Q: What does r2SCAN give for In4As2NP in Cm (+3% uniaxial strain along [001], other dimensions held) (remark: without LO-TO splitting)?
A: The highest-frequency Γ mode without LO–TO splitting is 438 cm-1.

Task: estimate the HSE12s result for Al2FeMn in Fm-3m (remark: without LO-TO splitting).
Answer: highest-frequency Γ mode without LO–TO splitting 291 cm-1